rev-vdW-DF2 + harmonic transition-state theory predicts that inward diffusion of O at the TiN(100) surface (4 O adatoms per cell (5.6 per nm²), the least tightly bound one going from its lowest-energy adsorbed state to its lowest-energy absorbed state up to 2.15 Å deep, the rest staying on the surface) (remark: not checked against measurements; metastable, as a structure with a displaced host atom lies lower; a lower route may have been missed) has a common logarithm of the first-order rate constant (s⁻¹) at 200 °C of -16.4, a common logarithm of the first-order rate constant (s⁻¹) at 300 °C of -11.4 and a common logarithm of the first-order rate constant (s⁻¹) at 400 °C of -7.9. HSE gives Cr_Ti in tetragonal strontium titanium oxide (space group I4/mcm) (charge +1, spin 1/2, about C1 symmetry, nucleus: Sr with 12 O at 2.65 to 2.95 Å, 3.31 Å from the atom with the most spin) (remark: some of the distortion may be the host's own) a CQ(⁸⁷Sr) of 7.40 MHz, an asymmetry of the EFG tensor of 0.80, a net unpaired spin inside the atomic Voronoi polyhedron of 0.001 electrons and a Nd↑ − Nd↓ in the atom's PAW sphere of 0.001 electrons. r²SCAN + one-dimensional multiphonon theory with HSE06 coupling predicts that the S_N–Mn_Ga pair in gallium(III) nitride (GaN) (overall spin moment 4 μB when the defect charge is +1, 5 μB when it is 0, metastable arrangement when it is +1) (remark: the carrier changes its orbital on the way; other routes probably dominate; such values missed their lab check badly, and real capture can be far faster) has a direct multiphonon electron capture cross-section at 300 K, charge state +1 of 1.3e-16 cm². ωB97M-V/SMD//B3LYP-D4 predicts that the aqueous cleavage of the Si-N bond of SiF2-NH in the ring SiF2NH(SiH2NH)3 (a cluster model of silicon nitride) by HF (3 further explicit waters, etchant at 1 mol/L, associative path) (remark: this method missed its lab check; ωB97M-V's Si-N barriers are far below those from measured etch rates) has a Gibbs free energy barrier at 25 °C (largest rise from the reactants or any preceding minimum) of 39.3 kJ/mol and a log10 of the pseudo-first-order Eyring rate constant per bond in s⁻¹ at 25 °C and 1 mol/L etchant of 5.9. binary-encounter-Bethe (BEB) theory on Hartree-Fock orbitals with an ωB97M-V threshold predicts that gaseous ScH(iPr)2 (name: hydridodiisopropylscandium) (remark: not checked against measurements) has a peak total electron-impact ionisation cross-section of 21.0 Å² and a position of the maximum in the electron ionisation cross-section of 70 eV. r²SCAN on HSE06 geometries gives the P_Si–B_C pair in 4H-silicon carbide (4H polytype, charge +1, spin 1/2, on the quasi-cubic site of C and the quasi-cubic site of Si, about C1 symmetry, nucleus: B with 1 P at 1.87 Å and 3 Si at 1.95 to 2.02 Å, part of the defect and with the most spin) (remark: in a test radical the isotropic part was over 25% off the all-electron value) an isotropic ¹¹B hyperfine coupling constant of 30.4 MHz and an axial part b of the boron-11 hyperfine tensor (where A∥ = a + 2b) of 19.7 MHz. HSE gives the V_O–Ga_Zr pair in m-zirconium oxide (charge +2, spin 1/2, on the O site with 3 Zr at a mean 2.09 Å, about C1 symmetry, nucleus: Ga with 5 O at 1.92 to 2.03 Å, part of the defect, 1.97 Å from the atom with the most spin) a net unpaired spin inside the atomic Voronoi polyhedron of -0.009 electrons, a local s-channel spin population (PAW-sphere projection) of -0.005 electrons and a p contribution to the site's PAW-sphere spin magnetisation of -0.008 electrons. HSE06 on r²SCAN geometries predicts that an extra rhodium atom in compacted amorphous SiO₂ (total charge +1, EF halfway between the band edges, sample mean over cells with the metal at each cell's lowest-energy site) (remark: not checked against measurements; the glass is a bond-switching model) has an insertion energy relative to an isolated Rh atom of -1.74 eV. r²SCAN on r²SCAN+rVV10 geometries predicts that an F atom (bonded to H, and to Hf of the surface; donating an H bond to F) of intact adsorbed HF on amorphous HfO₂ surface at a coverage of 6.7 F atoms per nm² (coverage 0.84 × 10¹⁴ cm⁻²) (remark: one small patch, and a learned potential made the glass; the surface is metastable, as it has a lower form; at best metastable, as a reacted form is lower; a bond of the surface opens) has a ground-state partial charge on F from Bader analysis of -0.77 e, a Bader charge of F with the core hole (hole charge included) of 0.01 e and a screening electrons gained by the adsorbate with the core hole (Bader count, which overstates charge transfer) of 0.19. HSE gives the Se_P–P_In pair in indium(III) phosphide (InP) (most favourable atomic arrangement for each defect charge) (remark: the pair may not be bound) a (+/2+) defect level above the top of the valence band of 0.18 eV, a pressure coefficient of the (+2/+1) transition level relative to the valence band maximum of -3 meV/GPa and a d[EC − ε(+2/+1)]/dP of 92 meV/GPa. PBEsol on rescaled r²SCAN geometries gives C at a vacancy trap on the N sublattice of niobium mononitride (NbN) (space group P-6m2) (remark: not checked against measurements) a log₁₀ cv for 50% C trapping at 100 °C (cv in vacancies per host atom) of -106.9, a log₁₀ cv for 50% C trapping at 400 °C (cv in vacancies per host atom) of -59.1 and a log₁₀ cv for 50% C trapping at 800 °C (cv in vacancies per host atom) of -36.9. r²SCAN-D4/SMD//B3LYP-D4 with no outer waters and a literature proton hydration energy gives the aqueous equilibrium [Cd(C3H3O4)(H2O)5]⁺ + H2O ⇌ [Cd(C3H2O4)(H2O)6] + H⁺ (ligand, in any protonation state: malonate) (remark: the same calculation in ωB97M-V/SMD missed its lab check; the method's mean absolute error on like measurements is 4.0 log units) an ionisation constant pKa at 25 °C of 6.9. ωB97M-V/SMD//B3LYP-D4 with no outer waters predicts that the neutral complex [Pd(CH₂N₅)(OH)(H₂O)₂] in water (square planar, singlet, ligand bound by 1 ring N; ligand, in any protonation state: 5-aminotetrazolate) has a Wiberg bond order of the Pd–N(ring) bond of 0.46, a Pd–hydroxido Wiberg BO of 0.52, a Pd–Ow Wiberg bond index (min) of 0.23 and a max Wiberg BO for Pd–aqua bonds of 0.24. DD-PBE0 on r²SCAN+rVV10 geometries predicts that perovskite SrZrO3 with 1 Al for Zr and 1 interstitial H in 8 formula units (lowest arrangement found, stress-free, space group P1) (remark: not checked against measurements) has a calculated Eg of 5.7 eV. RPBE on r²SCAN+rVV10 geometries gives a shorted capacitor of polar (Pca21) Hf0.5Zr0.5O2 (111) between Pt(111) electrodes (6 cation planes thick, ordered alloy, fcc Pt strained to fit the film, abrupt single-domain model, polarization counted from cubic fluorite, with W in place of all the outermost cations and 1 O added for each outermost cation at its top interface) (remark: not checked against measurements; an electrode reconstructed) an up-polarity energy with respect to down polarity of 0.18 J/m2. r²SCAN on HSE06 geometries predicts that the V_O–Ga_Hf pair in HZO (HfZrO₄) (space group Pc) (polar orthorhombic phase, Hf and Zr in alternate (001) planes, charge -2, spin 1/2, on the O site with 2 Hf and 1 Zr at a mean 2.11 Å, about C1 symmetry, nucleus: Zr with 7 O at 2.05 to 2.30 Å, with the most spin) (remark: hardly checked against measurements for such a metal; the orbital term is left out, and may be large; the isotropic part lacks core polarization; in a test radical the isotropic part was over 25% off the all-electron value) has a ⁹¹Zr anisotropic hyperfine coupling constant b (A∥ = a + 2b) of -11.5 MHz. LAK on r²SCAN geometries predicts that an O atom (bonded to 1 Ga and 2 Zn at 1.85 to 1.94 Å) in amorphous Ga-Zn oxide (Ga:Zn = 1:2) (defect-free, quenched sample 7) (remark: such values missed their lab check; a learned potential made the glass) has a nuclear quadrupole coupling constant C_Q of ¹⁷O of 4.82 MHz. binary-encounter-Bethe (BEB) theory on G0W0 levels//ωB97X-D3(BJ) predicts that gaseous OsF5 (name: osmium pentafluoride) (remark: not checked against measurements) has a total ionization cross section at an incident electron energy of 15 eV of 0.180 Å², a total ionization cross section at an incident electron energy of 20 eV of 1.54 Å², a total ionization cross section at an incident electron energy of 30 eV of 4.77 Å², a total ionization cross section at an incident electron energy of 50 eV of 8.23 Å², a total ionization cross section at an incident electron energy of 70 eV of 9.71 Å² and a total ionization cross section at an incident electron energy of 100 eV of 10.4 Å². rev-vdW-DF2 predicts that the elementary step HCOOH* → HCOO* + H* on CH₂CHCH₂-covered Ir(111) with 2.9 preadsorbed CH₂CHCH₂ per nm² (in-plane cell area 1.03 nm²) has a d(O–H) at the transition state for the bond being cleaved of 1.33 Å, an abs(ν_imag) at the TS, rigid slab of 761 1/cm, a net adsorbate charge at the transition state from Bader analysis of -0.27 e and a ZPE correction to Ea,fwd of -0.15 eV. transition-state theory on rev-vdW-DF2//r²SCAN+rVV10 predicts that the etch step (*N)3Si(NH2) + HF(g) → (*N)2SiF(NH2) + *NH (HF breaking the Si-N back bond) on a-Si₃N₄ with 4.3 NH₂/nm² and 4.3 NH/nm² (Si site with initial Si-N bond lengths of 1.73, 1.73, 1.79 and 1.79 Å, cleavage of the 1.79 Å bond, 1.16 nm² surface cell) (remark: r2SCAN+rVV10 missed its lab check on barriers; a higher saddle may lie on the way; its edge-sharing tetrahedra may be unusually reactive; one patch of a glass that a learned potential made; one site of one small amorphous model; the surface is metastable, as it has a lower form) has a log₁₀ of the surface reaction rate constant k (s⁻¹) from the adsorbed state at 25 °C of -2.9, a log₁₀ of the surface reaction rate constant k (s⁻¹) from the adsorbed state at 250 °C of 3.4 and a log₁₀ of the surface reaction rate constant k (s⁻¹) from the adsorbed state at 600 °C of 6.8. optB88-vdW on rev-vdW-DF2 geometries predicts that an ordered monolayer of the carboxylic acid C7HF5O2 (R-COOH → RCOO* + ½ H2, R = pentafluorophenyl) on bare Ag(111) (3.97 molecules per nm², 2 per cell) (remark: this kind of calculation missed its lab check; such changes were mostly too negative; noisy by about 0.05 eV) has a ΔWF upon coating of 1.09 eV. r²SCAN+rVV10 gives a V_S–N complex near the a-HfO₂/1L-WS₂ interface (within 1L WS₂, 1.5 Å away from interface no. 1) (remark: one site in one model; one charge is only metastable; the same calculation in HSE06 missed its lab check) a +1/0 transition energy above the valence-band top of single-layer WS₂ of -0.01 eV. HSE gives V_O near the SiO₂/Si(001) interface, model 3 (at a depth of 5.6 Å in amorphous SiO₂ from interface 1) (remark: one site in one model; shallow levels aren't counted) a thermodynamically stable charge state across the entire band gap of Si of 0.00 e. HSE06 on r²SCAN geometries predicts that an O atom (bonded to 1 Ga and 3 Zn; 3.00 Å from the defect) at an O vacancy holding one H (charge -1; as H on metal; the missing O was bonded to 2 Ga and 1 Zn; nearest metals Zn at 1.7 Å, Ga at 1.7 Å, Ga at 2.1 Å, Zn at 3.4 Å and Ga at 3.5 Å) in amorphous Ga-Zn mixed oxide with a molar Ga-to-Zn ratio of 1:1 (remark: such values missed their lab check; a learned potential made the glass; metals trap two of the electrons) has a nuclear quadrupole coupling constant C_Q of ¹⁷O of 3.02 MHz.